{"formula": "amorphous As2Se3", "case": "reaction As-Se + HCl → As-Cl + H-Se of one molecule with one As-Se bond, at one 2.42 Å bond picked for a low transition state, with the attacked As bonded to 3 Se, and the leaving Se to 2 As at an angle of 105° to the bond", "xc": "transition-state theory on r2SCAN+rVV10", "remark": "not checked against measurements; a learned potential made the glass; the attacked bond doesn't fully break; no tunnelling or back reaction", "log10 of the pre-exponential factor in s⁻¹ at 25 °C, including the zero-point contribution": 12.9, "decadic logarithm of the rate coefficient in s⁻¹ for a molecule in the site neighbouring the bond at 400 °C": 7.9, "log₁₀ k_eff (effective rate per bond in s⁻¹, equilibrium with 1 bar gas, 400 °C)": 3.4, "log10 of the pre-exponential factor in s⁻¹ at 400 °C, including the zero-point contribution": 12.9, "decadic logarithm of the rate coefficient in s⁻¹ for a molecule in the site neighbouring the bond at 900 °C": 10.0, "log₁₀ k_eff (effective rate per bond in s⁻¹, equilibrium with 1 bar gas, 900 °C)": 4.5}